Simulation summary

With r2SCAN+rVV10, we obtain for NbI4 [Cmc21] a minimum niobium–iodine bond distance d$_{min}$ of 2.71 Å.
With r2SCAN, we obtain for Tl$_{6}$UO$_{12}$ [R$\bar{3}$] a minimum uranium–oxygen bond distance d$_{min}$ of 2.08 Å and a minimum thallium–oxygen bond distance d$_{min}$ of 2.17 Å.
Calculations on Fr$_{4}$AtBr$_{3}$ [Cmmm] with r2SCAN+rVV10 yield a minimum francium–bromine bond distance d$_{min}$ of 3.64 Å and a minimum francium–astatine bond distance d$_{min}$ of 3.88 Å.
With r2SCAN, we obtain for Ca$_{3}$Rh$_{2}$As$_{2}$ [Pbcm] a minimum rhodium–arsenic bond distance d$_{min}$ of 2.49 Å, a minimum calcium–rhodium bond distance d$_{min}$ of 2.91 Å and a minimum calcium–arsenic bond distance d$_{min}$ of 2.97 Å.
Calculations on LaY$_{2}$Sb$_{3}$ [Immm] with r2SCAN+rVV10 yield a minimum yttrium–antimony bond distance d$_{min}$ of 3.10 Å and a minimum lanthanum–antimony bond distance d$_{min}$ of 3.16 Å.
With r2SCAN, we obtain for Hg$_{2}$Cd [I4/mmm] a minimum mercury–cadmium bond distance d$_{min}$ of 2.86 Å.
Calculations on Ta4NiP [P4/mcc] with r2SCAN yield a minimum Ni–Ni interatomic distance of 2.46 Å, a minimum P–P interatomic distance of 2.46 Å and a minimum tantalum–nickel bond distance d$_{min}$ of 2.60 Å.
With r2SCAN+U, we obtain for K4Ac3PuO8 [R-3m] a minimum plutonium–oxygen bond distance d$_{min}$ of 2.44 Å, a minimum actinium–oxygen bond distance d$_{min}$ of 2.52 Å and a minimum potassium–oxygen bond distance d$_{min}$ of 2.88 Å.